Simulation summary

triclinic C12H14O4S3 [P-1] was studied in r2SCAN+rVV10 shifted to the HSE06 gap, where its zero-frequency electronic refractive index equals 1.82, its high-frequency dielectric constant equals 3.30, its optical constant n at 589 nm equals 1.88, its long-wavelength birefringence equals 0.351, its Δn(589 nm) equals 0.431 and its Abbe value equals 15.

Within r2SCAN+U shifted to the HSE06 gap, triclinic Fe7O20P4 [P-1] is found to have a zero-frequency electronic refractive index of 2.05, a high-frequency dielectric constant of 4.20, an optical constant n at 589 nm of 1.85, a long-wavelength birefringence of 0.311, a Δn(589 nm) of 0.784 and a threshold energy for direct absorption of 1 per micrometer of 1.67 eV.

monoclinic PmCeNa2S4 [P2/m] was studied in r2SCAN shifted to the HSE06 gap, where its zero-frequency electronic refractive index equals 2.07, its high-frequency dielectric constant equals 4.28, its optical constant n at 589 nm equals 2.13, its long-wavelength birefringence equals 0.109, its Δn(589 nm) equals 0.127 and its Abbe value equals 21.

triclinic C11H8O4 [P-1] was studied in r2SCAN+rVV10 shifted to the HSE06 gap, where its zero-frequency electronic refractive index equals 1.85, its high-frequency dielectric constant equals 3.42, its optical constant n at 589 nm equals 1.95, its long-wavelength birefringence equals 0.642, its Δn(589 nm) equals 0.805 and its Abbe value equals 9.7.

cubic HfPuK2O6 [Fm-3m] was studied in r2SCAN shifted to the HSE06 gap, where its zero-frequency electronic refractive index equals 2.17, its high-frequency dielectric constant equals 4.69, its optical constant n at 589 nm equals 2.29, its threshold energy for direct absorption of 1 per micrometer equals 2.60 eV, its theoretical excess of the optical onset over the energy gap equals 0.43 eV and its threshold energy for direct absorption of 10 per micrometer equals 3.23 eV.

Within r2SCAN shifted to the HSE06 gap, BiAlRuO6 [P42nm] is found to have a zero-frequency electronic refractive index of 2.88, a high-frequency dielectric constant of 8.29, an optical constant n at 589 nm of 2.39, a long-wavelength birefringence of 0.833, a Δn(589 nm) of 0.985 and a threshold energy for direct absorption of 1 per micrometer of 1.50 eV.

Within r2SCAN shifted to the HSE06 gap, Fr2OsBrClF4 [Fmm2] is found to have a zero-frequency electronic refractive index of 1.71, a high-frequency dielectric constant of 2.91, an optical constant n at 589 nm of 1.75, a long-wavelength birefringence of 0.174, a Δn(589 nm) of 0.182 and a threshold energy for direct absorption of 1 per micrometer of 3.28 eV.

monoclinic Cu2Sr2Cl7 [C2/m] was studied in r2SCAN+rVV10 shifted to the HSE06 gap, where its zero-frequency electronic refractive index equals 2.05, its high-frequency dielectric constant equals 4.21, its optical constant n at 589 nm equals 1.20, its long-wavelength birefringence equals 0.791, its Δn(589 nm) equals 1.748 and its threshold energy for direct absorption of 1 per micrometer equals 1.13 eV.